Calculated properties

Crystal & Space group & System & Theory & Remark & Result \\
\hline
gaseous SnMe2(tBu) & - & name: (tert-butyl)dimethyltin & G0W0@ωB97X-D3(BJ)//ωB97X-D3(BJ) & not checked against measurements & IE of occupied level 13, numbered from the top with degenerate levels merged 15.0 eV; IE of occupied level 14, numbered from the top with degenerate levels merged 15.8 eV; IE of occupied level 15, numbered from the top with degenerate levels merged 18.0 eV; IE of occupied level 16, numbered from the top with degenerate levels merged 21.8 eV; IE of occupied level 17, numbered from the top with degenerate levels merged 22.2 eV; IE of occupied level 18, numbered from the top with degenerate levels merged 25.1 eV \\
the gas-phase silylation MoOF4 + Si2Cl6 → MoO(SiCl3)F3 + SiCl3F & - & - & ωB97M-V//ωB97X-D3(BJ) & not checked against measurements & activation enthalpy ΔH‡ at 298 K for the singlet pathway from isolated reactants 145.7 kJ mol⁻¹ \\
the reaction Al(CH3)2* + WCl6* → Al(CH3)2Cl* + WCl5* on W(110) & - & - & harmonic transition-state theory on optB88-vdW//rev-vdW-DF2 & the same calculation in rev-vdW-DF2 missed its lab check on barriers; no saddle was found on the path; further bonds break past the saddle & log10(k$_{f}$/s⁻¹) at 200 °C, per site at unit coverages 13.0; log10(k$_{f}$/s⁻¹) at 300 °C, per site at unit coverages 13.1; log10(k$_{f}$/s⁻¹) at 400 °C, per site at unit coverages 13.1; log10 of the reverse reaction rate per site in s⁻¹ at unit coverages and 300 °C -16.3 \\
amorphous InGaZnO4 & - & reaction Ga-O + CH3OH → Ga-OCH3 + H-O of one molecule with one Ga-O bond, at one 1.84 Å bond picked for a low transition state, with the attacked Ga bonded to 4 O, and the leaving O to 3 Ga at angles of 114° and 152° to the bond & r2SCAN on r2SCAN+rVV10 geometries & barely checked against measurements; a learned potential made the glass; other bonds change too; probably about 0.2 eV too low, to judge by coupled cluster on molecules; the search is unsure in glasses with a metal; the attacked bond doesn't fully break; a higher saddle may lie on the way & energy of the transition state with respect to the separated reactants (free molecule and glass) 1.38 eV \\
gas-phase dissociation IrCp(vtms) → IrCp + SiMe3(vinyl) & - & vtms: vinyltrimethylsilane & ωB97M-V//ωB97X-D3(BJ) & not checked against measurements & bond dissociation energy at 0 K 3.38 eV \\
fluorinated monoclinic HfO2(-111), with 18.3 F per nm², after adding 6.1 HF per nm² & - & one impact of a neutral 50 eV Ar atom, perpendicular incidence, aimed 0.1 Å off the highest Hf atom, path 1.11 Å from F (1.6 Å above the top) and 1.72 Å from F (1.2 Å above the top), substrate at 0 K, at maximum force on the projectile & r2SCAN molecular dynamics & the total energy wasn't well conserved; one trajectory, not a mean & kinetic energy carried by the projectile 4.42 eV \\
intact Ga–O bond close to the Al$_{2}$O$_{3}$/In$_{0.5}$Ga$_{0.5}$As(110) interface & - & 0.0 Å into the amorphous Al2O3 from interface 1, the upper (110) face of In0.5Ga0.5As against Al2O3, total charge 0, reaction: Ga-O + H2 → Ga-H + H-O & RPBE & one path at one site in one model; not checked against measurements & E$_{IS}$ − E(site⁰) − E(H$_{2}$, gas) 0.64 eV; transition-state energy, E$_{TS}$, with the bare neutral site and H$_{2}$ in the gas phase as the energy zero 1.33 eV; final-state energy relative to the isolated neutral site and gas-phase H$_{2}$ 1.12 eV \\
C-type Y$_{2}$O$_{3}$ & - & Si$_{Y}$–Ge$_{Y}$ pair, Y site (6 × O, 2.25–2.33 Å), q = -2 & r2SCAN & such values missed their lab check & initial-state O 1s BE shift vs. pristine bulk (one atom at 3.6 Å from the defect center, lower-valued of 2 distinct environments there) -0.92 eV; initial-state O 1s core-level binding energy shift relative to the pristine crystal for an atom 3.6 Å from the defect center (higher value of 2 inequivalent site types at that distance) -0.26 eV; ΔE$_{B}$(O 1s) relative to the perfect crystal (initial state, mean of 2 atoms 4.0 Å from the defect centre) -0.94 eV; initial-state O 1s core-level binding energy shift relative to the pristine crystal for an atom 4.1 Å from the defect center -1.32 eV; initial-state O 1s core-level binding energy shift relative to the pristine crystal for an atom 5.1 Å from the defect center -1.23 eV \\
zinc-blende GaSb & F-43m & vacancy of Ga next to interstitial H, charge -2, atom: Sb with 3 Ga at 2.63 to 2.64 Å, 2.3 Å from the defect & r2SCAN & - & net Bader charge on Sb in the ground state -0.21 e; change in Sb Bader charge relative to the perfect crystal 0.10 e \\
amorphous In-Zn-O with In:Zn = 2:1 & - & O atom (neighbours Zn at 1.92 Å (which has 4 O), Zn at 2.02 Å (5 O), In at 2.15 Å (5 O), In at 2.23 Å (6 O)), pristine structure from quench run 7, 1 eV line broadening, absolute energy scale set by the measured peak of ZnO & r2SCAN with half a core hole & such values missed their lab check; a learned potential made the glass & leading-edge position of the O K-edge XAS at σ$_{abs}$ = 0.25 Mb 531.69 eV; centroid energy of the O K-edge absorption spectrum between 528 and 548 eV 538.66 eV; O K-edge XAS peak position (1st of 6 peaks) 533.2 eV; O K-edge XAS peak position (peak 2 of 6) 534.9 eV; O K-edge XANES peak position (peak 3 of 6) 537.3 eV; X-ray absorption peak energy E$_{p}$ (O K edge, 4th of 6 peaks) 538.6 eV \\
loss of H⁺ and 2 H$_{2}$O from [Ce(C$_{2}$O$_{4}$)(H$_{2}$O)$_{7}$]⁺ in water to give [Ce(C$_{2}$O$_{4}$)(OH)(H$_{2}$O)$_{4}$] & - & ligand, in any protonation state: oxalate & ωB97M-V/SMD//B3LYP-D4 with no outer waters and a literature proton hydration energy & this method missed its lab check; the method's mean absolute error on like measurements is 4.1 log units; a structure keeps a stray imaginary mode & pKa (25 °C) 8.5; standard Gibbs free energy of reaction at 25 °C 48.6 kJ mol⁻¹ \\
amorphous In-Ga-O with In:Ga = 1:1 & - & O atom (bonded to 2 In and 1 Ga; 2.14 Å from the defect) at two interstitial H from a split H2 (charge 0; as one H on metal and a hydroxyl; the metals nearest to either H are In at 1.8 Å, Ga at 2.3 Å, In at 2.7 Å, In at 2.7 Å and In at 2.8 Å) & HSE06 on r2SCAN geometries & such values missed their lab check; a learned potential made the glass & NQCC C_Q for ¹⁷O 4.28 MHz \\
oxygen vacancy (V_O) in the vicinity of the GeO$_{2}$/Ge(001) interface & - & 1.9 Å into the amorphous GeO$_{2}$ from interface 1, site bonded to 2 Ge, E$_{F}$ at the VBM of Ge, vs. O$_{2}$ molecules & HISS & one site in one model; not checked against measurements & defect formation energy E$_{f}$ for q = 0 3.03 eV \\
a single Sb adatom on Ta(100) & - & - & PBEsol & the same calculation in r2SCAN+rVV10 missed its lab check on barriers & hopping diffusion barrier E$_{hop}$ along the lowest-barrier direction 2.005 eV \\
Co_6 on clean monoclinic WO$_{3}$(001) & - & before reaction with the surface & rev-vdW-DF2 & the same calculation in r2SCAN+rVV10 missed its lab check; may include a change of the surface itself; an atom lies within the surface; the flat form isn't level & E$_{upright}$/heaped − E$_{flat}$ -0.89 eV \\
transition state of the gas-phase abstraction Rh(EtCp)(chd) + Br → Rh(cyclo[CH2CHCHCHCHCH])(EtCp) + HBr & - & doublet path; chd: 1,3-cyclohexadiene & ωB97X-D3(BJ) & - & C-H distance (breaking bond) 1.44 angstrom; C–H Mayer BO (bond being broken) 0.39; forming Br–H bond length 1.62 angstrom; Mayer bond order of the forming Br-H bond 0.60 \\
F⁻-induced Mo–O bond scission in the MoO$_{3}$ model cluster MoO$_{2}$(OH)-OMoO$_{2}$OH in water & - & microsolvated with 1 extra explicit H₂O, c(etchant) = 1 mol L⁻¹, new group adds to the metal first & ωB97M-V/SMD//B3LYP-D4 & this method missed its lab check; includes the metal's uptake of water; the metal may hold too few waters; with so few waters the separated reactants lie too high, so the etchant seems too reactive; forms with a further bridge, which can be much lower, were left out & electronic energy of the entrance-channel complex relative to the separated-reactant asymptote -106.4 kJ mol⁻¹; electronic energy of the first transition state (Mo–F bond formation with hydrogen transfer) with respect to the isolated reactants -98.9 kJ mol⁻¹; reaction intermediate electronic energy (bond not yet cleaved, incoming non-water group coordinated to the metal, zero at infinitely separated reactants) -146.2 kJ mol⁻¹; second-transition-state electronic energy ΔE measured from the isolated reactants (Mo–O bond scission accompanied by 2 H transfers) -90.0 kJ mol⁻¹; electronic energy of the product complex relative to the isolated reactants -110.6 kJ mol⁻¹ \\
single-layer HfSe$_{2}$ capped with an oppositely oriented MgBr$_{2}$ monolayer in the AbC BaC arrangement & - & stacking notation starts at the bottom, capitals mark anions, common in-plane lattice imposed on the layers & HSE06 on r2SCAN+rVV10 geometries & not checked against measurements & theoretical energy band gap 1.38 eV \\
anatase TiO2 & I41/amd & Ni on Ti's site, net spin 1 μB at charge -1 and 2 μB at charge -2 & HSE06 & a lower electronic state was found; such values missed their lab check & Franck–Condon relaxation energy in charge state -1 after a vertical transition from charge state -2 1.24 eV; dimensionless Huang–Rhys coupling constant S for the defect relaxing in charge state -1 from its charge -2 geometry 21; effective vibrational energy ħΩ of the charge -1 state along the -1/-2 configuration coordinate 55 meV; Franck–Condon relaxation energy in charge state -2 after a vertical transition from charge state -1 1.23 eV; dimensionless Huang–Rhys coupling constant S for the defect relaxing in charge state -2 from its charge -1 geometry 26; effective vibrational energy ħΩ of the charge -2 state along the -1/-2 configuration coordinate 43 meV \\
amorphous Si$_{2}$N$_{2}$O terminated with 1.7 NH$_{2}$, 3.4 OH and 3.4 NH per nm² & - & C atom (bonded to H, O and C, and to N of the surface) of intact adsorbed MeCHO, coverage = 0.85/nm2 & r2SCAN ΔSCF on r2SCAN+rVV10 geometries & not checked against measurements; one small patch, and a learned potential made the glass; the surface is metastable, as it has a lower form; at best metastable, as a reacted form is lower & core-level C 1s binding-energy shift (relative to C bonded to H, O and C in gaseous MeCHO) -1.36 eV; initial-state part of the C 1s shift (relative to C bonded to H, O and C in gaseous MeCHO) 0.39 eV; final-state (screening) part of the C 1s shift (relative to C bonded to H, O and C in gaseous MeCHO) -1.75 eV \\
As vacancy near the interface of pseudomorphic In$_{0.5}$Al$_{0.5}$As on In$_{0.5}$Ga$_{0.5}$As(001) & - & 8.1 Å from interface 2 on the In$_{0.5}$Al$_{0.5}$As side, at a site with 2 Al and 2 In nearest neighbours & HSE06 & one site in one model; one charge is only metastable; the defect moves or rebonds away from this site; includes a wider rearrangement of the stack; not converged with the cell's size; this method missed its lab check & defect transition level above the valence band of In$_{0.5}$Ga$_{0.5}$As for charge -2 → -3, without lattice relaxation after the transition 1.36 eV; reorganisation energy released in charge state -3 after vertical charge transition from -2 0.26 eV; defect transition level above the valence band of In$_{0.5}$Ga$_{0.5}$As for charge -3 → -2, without lattice relaxation after the transition 0.84 eV; reorganisation energy released in charge state -2 after vertical charge transition from -3 0.26 eV; ΔQ between the relaxed geometries of charge states -2 and -3 6.1 amu^½ Å \\
bare cubic bixbyite In$_{2}$O$_{3}$(111) & - & band of the Mo-Cl stretch of Cl bonded to Mo (one mode per cell) at the reacting site after the step MoO2Cl2 → MoO2Cl* + Cl*, cell area 1.8 nm² & PBEsol & not checked against measurements; other bonds also changed, which the equation doesn't show; the product may have lower forms & IR band intensity per simulation cell (electric field along the surface normal) 65 km/mol \\
LiTaO3 & R3c & (01-12) surface, LiNbO3-type structure, 18.7 Å slab, relaxed in the 1×1 cell, cut between atomic planes 1.03 Å apart, with Li outermost on one side and O on the other & r2SCAN & may depend on the slab's thickness; may be a surface state & ionization potential of the Li-terminated surface 6.00 eV; ionization potential of the O-terminated surface 5.11 eV \\
amorphous In-Ga-Zn-O (In:Ga:Zn = 3:2:1) & - & O atom (bonded to 2 In and 1 Ga; 3.84 Å from the defect) at interstitial H (charge -1; as H on metal; nearest metals In at 1.8 Å, In at 1.9 Å, Zn at 3.0 Å, In at 3.2 Å and Ga at 3.2 Å) & r2SCAN & such values missed their lab check; a learned potential made the glass; usually not the lowest form at this charge; includes a lasting rearrangement of the glass & NQCC C_Q for ¹⁷O 2.74 MHz; EFG asymmetry parameter η 0.80 \\
monoclinic ZrO$_{2}$ & P2$_{1}$/c & Vac$_{O}$–Al$_{Zr}$ pair, charge 0, spin 1/2, on the O site with 3 Zr at a mean 2.09 Å, about C1 symmetry, nucleus: O with 4 Zr at 2.16 to 2.28 Å, 2.23 Å from the atom with the most spin & PBEsol on HSE06 geometries & - & ¹⁷O Fermi contact term -6.35 MHz; anisotropic part b of the ¹⁷O hyperfine interaction (A∥ = a$_{iso}$ + 2b) -1.48 MHz; oxygen-17 quadrupole coupling constant (QCC) -0.51 MHz; ∫(ρ↑ − ρ↓) dV over the atom's Voronoi cell 0.011 electrons \\
substitutional C on an O site with added H near the amorphous Al$_{2}$O$_{3}$/amorphous InGa$_{3}$Zn$_{2}$O$_{8}$ interface & - & 5.9 Å into the a-InGa$_{3}$Zn$_{2}$O$_{8}$ from interface 1 & HSE06 & one site in one model; shallow levels aren't counted; the passivant doesn't stay bonded at the defect; includes a wider rearrangement of the stack; its depth differs with its charge & equilibrium charge state over the entire bandgap of amorphous InGa$_{3}$Zn$_{2}$O$_{8}$ 7 e \\
Na-doped tetragonal (P42/nmc) HfO$_{2}$ with Na on 6.25% of cation sites and compensating vacancies on 4.69% of O sites & - & fully relaxed, single Hf$_{30}$Na$_{2}$O$_{61}$ SQS & PBEsol & not checked against measurements; the tetragonal cell is distorted, and is tetragonal only on average & theoretical energy band gap (counting any defect levels) 4.30 eV \\
monoclinic BiSbTe$_{3}$ & P2/m & Ba$_{Sb}$, chemically ordered alloy & DD-RSH-CAM & this method missed its lab check & q$_{max}$ (stable charge states) 0.00 e; minimum stable charge state -1 e \\
2H-MoSe$_{2}$ & P6$_{3}$/mmc & Er$_{Mo}$ & r2SCAN+rVV10 & this charge state isn't settled & Bader charge of the Er atom in charge state 0 1.63 e; Bader charge of the Er atom in charge state -1 1.61 e \\
hexagonal NbSi$_{2}$ & P6$_{2}$22 & vacancy-mediated La diffusion, substitutional on the Si site, paired with V_Si & PBEsol on r2SCAN geometries & not checked against measurements; activation energies built on it missed their lab check & migration barrier E$_{m}$ (∥ [001]) 2.45 eV; upper bound on the migration barrier for three-dimensional diffusion 3.10 eV; highest transition-state energy among the impurity hops, referenced to the ground-state impurity–vacancy complex 2.45 eV \\
reaction 3 Mo(C6H6)2(g) + 6 SiH2Cl2(g) → Mo3Si(s) + 6 C6H6(g) + SiCl4(g) + 4 SiCl2(g) + 6 H2(g) & - & - & optB88-vdW//rev-vdW-DF2 & this method missed its lab check, putting depositions too far uphill & electronic contribution to the reaction energy -0.31 eV \\
initially bare GaAs(110), then modified (added Cl: 1.5 per nm²) & - & recoil ejection of AsCl from the surface, kick along the outward normal to the group AsCl as a whole, which has 3 As-Ga bonds to the surface and whose As lies 1.99 Å below the highest atom, 1.35 nm² cell at 0 K, one trajectory after a recoil of 6.19 eV & r2SCAN molecular dynamics & - & PE gain (t = 16.25 fs) 0.63 eV; PE gain (t = 33.61 fs) 1.74 eV; PE gain (t = 52.86 fs) 2.69 eV; PE gain (t = 76.21 fs) 3.48 eV; PE gain (t = 107.47 fs) 4.16 eV; PE gain (t = 147.66 fs) 4.42 eV \\